Within r²SCAN molecular dynamics, the O primary knock-on atom (PKA) in Al₂O₃ (corundum structure, bonded to 4 Al, 190-atom cell at 0 K, kicked about 3° off [11-20], 24° from pointing at a bonded neighbour, on a line that passes 0.2 Å from the O atom 4.8 Å ahead) is found to have a max. PKA displacement (E_PKA = 39.1 eV) of 2.74 Å and a max. PKA displacement (E_PKA = 42.8 eV) of 4.34 Å.

Within r²SCAN molecular dynamics, a recoiling N atom in AlN (P63mc) (wurtzite structure, bonded to 4 Al, 192-atom cell at 0 K, kicked about 3° off [0001], 69° from pointing at a bonded neighbour, on a line that passes 0.2 Å from the Al atom 3.1 Å ahead) is found to have a max. PKA displacement (E_PKA = 35.7 eV) of 2.02 Å, a max. PKA displacement (E_PKA = 42.8 eV) of 2.08 Å, a max. PKA displacement (E_PKA = 51.4 eV) of 2.15 Å, a max. PKA displacement (E_PKA = 61.6 eV) of 2.38 Å, a max. PKA displacement (E_PKA = 67.5 eV) of 2.50 Å and a max. PKA displacement (E_PKA = 74 eV) of 3.81 Å.

Within r²SCAN molecular dynamics, the Si primary knock-on atom (PKA) in SiO₂ (α-quartz structure, bonded to 4 O, 180-atom cell at 0 K, kicked along [0.5 0.5 -1 -0.51], 36° from pointing at a bonded neighbour, on a line that passes 0.7 Å from the O atom 3.4 Å ahead) is found to have a max. PKA displacement (E_PKA = 11.9 eV) of 0.89 Å, a max. PKA displacement (E_PKA = 17.2 eV) of 1.27 Å, a max. PKA displacement (E_PKA = 20.6 eV) of 1.65 Å, a max. PKA displacement (E_PKA = 24.8 eV) of 2.11 Å, a max. PKA displacement (E_PKA = 29.7 eV) of 2.43 Å and a max. PKA displacement (E_PKA = 35.7 eV) of 3.07 Å.

The Si primary knock-on atom (PKA) in Si (Fd3̄m) (bonded to 4 Si, 144-atom cell at 0 K, kicked along [-0.49 -1 -0.87], 56° from pointing at a bonded neighbour, on a line that passes 1.4 Å from the Si atom 3.6 Å ahead) was studied in r²SCAN molecular dynamics, where its max. PKA displacement (E_PKA = 6.91 eV) equals 2.26 Å, its max. PKA displacement (E_PKA = 8.29 eV) equals 2.66 Å, its max. PKA displacement (E_PKA = 9.95 eV) equals 3.21 Å, its max. PKA displacement (E_PKA = 11.9 eV) equals 5.06 Å, its max. PKA displacement (E_PKA = 14.3 eV) equals 5.23 Å and its max. PKA displacement (E_PKA = 17.2 eV) equals 5.43 Å.

The O primary knock-on atom (PKA) in HfO₂ (monoclinic baddeleyite structure, axes a < b < c, β = 99°, bonded to 4 Hf, 192-atom cell at 0 K, kicked about 3° off the line of one of its bonds, towards that neighbour, 3° from pointing at a bonded neighbour, 53° from the c axis, on a line that passes 0.1 Å from the Hf atom 2.1 Å ahead) was studied in r²SCAN molecular dynamics, where its max. PKA displacement (E_PKA = 11.9 eV) equals 1.23 Å, its max. PKA displacement (E_PKA = 17.2 eV) equals 1.79 Å, its max. PKA displacement (E_PKA = 20.6 eV) equals 2.17 Å, its max. PKA displacement (E_PKA = 24.8 eV) equals 2.79 Å and its max. PKA displacement (E_PKA = 29.7 eV) equals 3.58 Å.